InGaZnO₄ with an amorphous structure, Ga atom (bonded to 4 O; 2.59 Å from the defect) at interstitial H (charge -1; as a hydroxyl; nearest metals Zn at 2.3 Å, Ga at 2.3 Å, Ga at 2.5 Å, Ga at 2.6 Å and Zn at 2.9 Å) by LAK on r²SCAN geometries (remark: such values missed their lab check; a learned potential made the glass; it may ionize in a larger cell; metals trap two of the electrons, and in HSE06 such forms are almost never as stable as charge +1) → quadrupole interaction constant C_Q of the ⁷¹Ga nucleus 10.4 MHz